According to LAK on r²SCAN geometries, a Ga atom (bonded to 4 O; 3.67 Å from the defect) at interstitial H (charge +1; as a hydroxyl; nearest metals Ga at 2.4 Å, Zn at 2.4 Å, In at 3.1 Å, Ga at 3.3 Å and Ga at 3.3 Å) in low-density amorphous structure of InGaZnO4 at 5.24 grams per cubic centimetre (remark: such values missed their lab check; a learned potential made the glass; the sign means little, as η is near 1) has a ⁷¹Ga quadrupole coupling C_Q (eQV_zz/h) of -12.1 MHz.